formula & symmetry & case & functional & remark & result \\
\hline
the gas-phase silylation YCl3 + SiH2Cl2 → Y(SiHCl2)Cl2 + HCl & - & - & ωB97X-D3(BJ) & a species has a lower isomer; an atom bridges the metal and another atom in the product & change in entropy from reactants to products at 298 K and 1 bar -3.5 J/(mol K); ZPE contribution to the enthalpy of reaction -7.1 kJ mol⁻¹ \\
the aqueous cleavage of the Ti-N bond of Ti(OH)3-NHTi(OH)3 (a cluster model of the oxidised surface of a nitride of Ti) by NH2OH (by its O) & - & 3 further explicit waters, etchant at 1 mol/L, a path on which the metal first binds the new group & r2SCAN-D4/SMD//B3LYP-D4 & this method missed its lab check; rough, as its top isn't a saddle; the metal has fewer neighbors than in many solids, so may react far more easily than its film; the metal may hold too few waters; ωB97M-V's barriers on metals are below measured ones; forms with a further bridge, which can be much lower, were left out & Δ‡G at 25 °C (greatest increase from the reactants or any preceding local minimum) 15.0 kJ mol⁻¹; base-10 logarithm of the per-bond Eyring rate in s⁻¹ at 25 °C and an etchant concentration of 1 mol L⁻¹ 10.2 \\
gas-phase dissociative electron attachment e⁻ + TeCl(OtBu) → Te(OtBu)⁻ + Cl & - & - & r2SCAN-D4//ωB97X-D3(BJ) & not checked against measurements & 0 K thermochemical limit for the reaction 1.01 eV \\
anatase TiO$_{2}$ & - & Y dopant on a Ti site next to a N dopant on an O site (YTi–NO), charge -1, spin 1/2, about C2v symmetry, nucleus: O with 3 Ti at 1.92 to 1.99 Å, 2.7 Å from the atom with the most spin, mean of 4 alike & HSE & this charge is never the stable one & p-orbital spin population in the atom's PAW sphere 0.032 electrons \\
monoclinic HfO$_{2}$ & - & vacancy on the O sublattice next to a Sr dopant on a Hf site (VO–SrHf), charge 0, on the O site with 3 Hf at 2.04 to 2.14 Å, atom: Sr with 7 O at 2.27 to 3.09 Å, part of the defect & r²SCAN & - & ground-state q$_{Bader}$(Sr) 1.59 e \\
Ru(0001)-(2×2) with 0.25 ML of O in hcp sites & - & C atom (in a molecule with no bond to the surface; bonded to 3 H and Si; C-Si 1.86 Å; one of 2 alike) of intact adsorbed SiMe3(OEt), surface concentration Γ = 0.99 nm⁻² & RPBE ΔSCF on r2SCAN+rVV10 geometries & its lab check passed, but had no case like this; the hole is probably overscreened in this small cell & C 1s core-level binding energy relative to E$_{F}$ (calibrated against one experimental peak) 284.57 eV \\
zb-Zn$_{0.67}$Mg$_{0.33}$O with 8.33% S on the anion sublattice & - & fully relaxed Zn$_{32}$Mg$_{16}$O$_{44}$S$_{4}$ supercell, one special quasi-random structure & r²SCAN & not checked against measurements & lattice parameter a 4.619 Å \\
diamond cubic Si & Fd-3m & S on Si's site next to interstitial Ni, charge +1, spin 1/2, about C1 symmetry, nucleus: Si with 1 Ni at 2.28 Å and 3 Si at 2.31 to 2.34 Å, 2.28 Å from the atom with the most spin & DD-PBE0 on HSE06 geometries & - & Voronoi atomic spin population ρ 0.147 electrons \\
(101)-oriented alpha-cristobalite SiO$_{2}$ with a silanol number of 4.9 OH/nm2 (all single silanols) & - & reaction O-SiMe(NMe2)2* + H2O → O-SiMe(NMe2)(OH)* + HNMe2 (co-reactant's ligand exchange; following O-H* + SiMe(NMe2)3 → O-SiMe(NMe2)2* + HNMe2; the grafted Si is bonded to one O of the surface), simulation cell of area 1.63 nm² & r2SCAN+rVV10 & this method missed its lab check on barriers; a higher saddle may lie on the way & reaction barrier with respect to the adsorbed initial state 0.85 eV; saddle-point energy relative to the reactant asymptote 0.08 eV; reverse barrier from an intermediate 0.08 eV \\
a Si dangling bond (backed by three C) near the interface of SiO2 on 4H-SiC(11-20) & - & 0.8 Å into the 4H-SiC from interface 1, total charge 0, reaction: Si-H + H′2 → Si-H′ + HH′ & r²SCAN & one path at one site in one model; an end point may not be fully relaxed; the same calculation in HSE06 missed its lab check & energy of the reaction's starting structure, taking the isolated uncharged passivated site plus H$_{2}$ in vacuum as zero 0.02 eV; E$_{TS}$ − [E(neutral passivated site) + E(H$_{2}$, gas)] 2.67 eV \\
wurtzite AlN & P63mc & S on N's site next to Ti on Al's site, charge 0, spin 1, about C3v symmetry, nucleus: Al with 4 N at 1.86 to 1.94 Å, 2.72 Å from the atom with the most spin, mean of 3 alike & r2SCAN on HSE06 geometries & - & aluminum-27 nuclear quadrupole coupling eQV_zz/h 2.62 MHz; Voronoi atomic spin population ρ 0.029 electrons \\
wurtzite GaN & - & S dopant on a N site next to a B dopant on a Ga site (SN–BGa), charge +1, atom: B with 3 N at 1.59 to 1.60 Å and 1 S at 2.08 Å, part of the defect & r2SCAN ΔSCF & such values missed their lab check, which had only other elements & B 1s XPS chemical shift vs. B on the Ga site (q = 0) 0.49 eV; initial-state contribution to the B 1s core-level shift relative to substitutional B on the Ga site in charge state 0 0.51 eV; core-hole screening contribution to the B 1s binding-energy shift with respect to substitutional B_Ga with charge 0 -0.02 eV \\
beta-Si$_{3}$N$_{4}$ & P6$_{3}$/m, hexagonal & H in an interstitial position next to a Ti dopant on a Si site (H$_{i}$–Ti$_{Si}$), lowest-energy structure taken separately for each charge & r²SCAN & the supercell may bias an open shell's anisotropy; not checked against measurements & lowest eigenvalue of the elastic dipole tensor in charge state 0 (positive for lattice expansion) 8.3 eV; middle principal value of the elastic dipole tensor P$_{ij}$ at q = 0 (positive = expands the crystal) 20.0 eV; P$_{1}$ in the 0 charge state (elastic dipole principal values ordered P$_{1}$ ≥ P$_{2}$ ≥ P$_{3}$, positive for dilatation of the crystal) 21.3 eV \\
gaseous InCl2(dmp) & - & name: dichloro(3-dimethylaminopropyl)indium & binary-encounter-Bethe (BEB) theory on Hartree-Fock orbitals with an ωB97M-V threshold & this method missed its lab check & total electron ionization (EI) cross-section maximum 24.2 Å² \\
bilayer of H-MoSTe (S-Mo-Te from the bottom) in AbA BaB stacking & - & registry given bottom first, anions in caps & rev-vdW-DF2 & not checked against measurements; rough, as the gap is nearly or fully closed & potential step (top vacuum minus bottom vacuum) 2552.0 mV; wavenumber of the rigid-layer shear mode 18.5 cm^-1; layer-breathing mode (LBM) frequency for rigid layers 31.9 cm^-1 \\
amorphous hydrogenated silicon carbonitride (a-SiCN:H) containing 21 at.% hydrogen (Si$_{46}$N$_{32}$C$_{26}$H$_{28}$ model) & - & reaction Si-C + H2 → Si-H + H-C of one molecule with one Si-C bond, scission of a representative 1.9 Å bond, with 3 N and 1 C around the attacked silicon and 1 H and 3 Si around the leaving carbon, whose other bonds lie 87°, 123° and 136° from it & PBE0-D3(BJ) on r2SCAN+rVV10 geometries & the glass is a bond-switching model; this glass's gap and easiest reactions may be those of defects & calculated band gap at Γ of the host cell before the molecule is added 4.64 eV; calculated HOMO–LUMO gap of the reactant-complex cell at Γ 4.64 eV; calculated Γ-point band gap of the cell at the transition state 4.67 eV; calculated zone-centre energy gap of the cell at the product geometry 4.71 eV \\
bare Ta(110) & - & ordered monolayer of the sulfonic acid C12H26O3S (R-SO3H → RSO3* + ½ H2, R = dodecyl), 3.72 molecules per nm², 2 per cell & rev-vdW-DF2 & - & number of gauche defects in the tails 0 per cell; average number of bonds formed with the substrate 2.5 per molecule; mean d(O_mol–Ta_surf) 2.21 Å \\
CH$_{4}$ on the Si-terminated (10$\bar{1}$2) surface of NbSi$_{2}$ precovered with 3.9 Cl/nm² & - & A = 1.53 nm² & r2SCAN+rVV10//rev-vdW-DF2 & the same calculation in rev-vdW-DF2 missed its lab check on clean surfaces & adsorption energy ΔE$_{ads}$ (exothermic negative) -0.16 eV; adsorption energy difference from the bare surface (positive if weaker) -0.02 eV \\
non-crystalline Ga-Zn oxide of metal composition Ga:Zn = 5:1 & - & 60 Ga atoms, defect-free, melt-quenched sample 8 & HSE06 on r2SCAN geometries & such values missed their lab check; a learned potential made the glass & mean absolute ⁷¹Ga quadrupolar coupling constant C_Q over all sites 15.8 MHz; mean abs(C_Q) of ⁷¹Ga (33 sites, Ga–O CN = 4) 15.8 MHz; mean abs(C_Q) of ⁷¹Ga (25 sites, Ga–O CN = 5) 15.7 MHz \\
argutite (GeO$_{2}$) & - & Cu dopant on a Ge site (CuGe), charge 0, spin 3/2, about Cs symmetry, nucleus: O with 2 Ge at 1.82 to 1.87 Å and 1 Cu at 1.94 Å, 1.94 Å from the atom with the most spin & r2SCAN on HSE06 geometries & - & eQV_zz/h at the ¹⁷O nucleus 7.69 MHz; Voronoi atomic spin population ρ 0.153 electrons \\
HfZrO4 & Pc & Mg on Hf's site next to a vacancy of O, polar orthorhombic phase, Hf and Zr in alternate (001) planes, charge +1, spin 1/2, on the O site with 2 Hf and 1 Zr at a mean 2.11 Å, about C1 symmetry, nucleus: O with 2 Zr at 2.03 to 2.29 Å and 1 Hf at 2.11 Å, 2.55 Å from the atom with the most spin & HSE & this charge is never the stable one & principal component of A(¹⁷O) with the smallest absolute value -0.01 MHz; principal component of A(¹⁷O) with the second-largest magnitude 0.39 MHz; largest-magnitude principal value of the ¹⁷O hyperfine tensor -48.3 MHz; core-polarization contribution to the ¹⁷O isotropic hyperfine coupling constant 13.7 MHz \\
a-In–Ga–Zn–O with cation ratio In:Ga:Zn = 1:4:1 & - & Ga atom (bonded to 4 O at 1.82 to 1.89 Å) (the higher in coupling of 2 such), defect-free, melt-quenched sample 6 & r²SCAN & such values missed their lab check; a learned potential made the glass & C_Q(⁷¹Ga) -16.7 MHz; electric-field-gradient (EFG) asymmetry η 0.61 \\
a-In–Ga–Zn–O with cation ratio In:Ga:Zn = 1:2:1 & - & O atom (neighbours Zn at 1.92 Å (which has 3 O), Ga at 2.00 Å (4 O), Zn at 2.10 Å (5 O), In at 2.11 Å (4 O); 2.46 Å from the defect) at an O vacancy holding one H (charge +1; as H on metal; the missing O was bonded to 1 In, 1 Ga and 1 Zn; nearest metals Ga at 1.8 Å, Zn at 2.3 Å, In at 2.6 Å, Ga at 3.2 Å and Zn at 3.3 Å) & HSE06 on r2SCAN geometries & such values missed their lab check; a learned potential made the glass & ¹⁷O quadrupolar coupling constant C_Q 2.22 MHz; electric-field-gradient (EFG) asymmetry η 0.74 \\
bare W(110) & - & W atom (bonded to 6 C, and to W of the surface) of intact adsorbed W(CO)6, coverage 0.88 per nm² & r2SCAN+rVV10 & partly dissociated, with a bond stretched by over 18%; at best metastable, as a reacted form is lower & shortest W-C bond distance 2.00 Å; longest W–C bond length 2.59 Å; W–W_surf bond length 2.71 Å; height h above the top non-H atom of the adsorbate-free slab 2.3 Å \\